Computed values

formula	symmetry	system	theory	γ_surf [J/m2]
orthorhombic BiF2Cl	Cmcm	(001) slab, 10.8 Å film	PET-MAD-S 1.6 (machine-learned potential)	0.35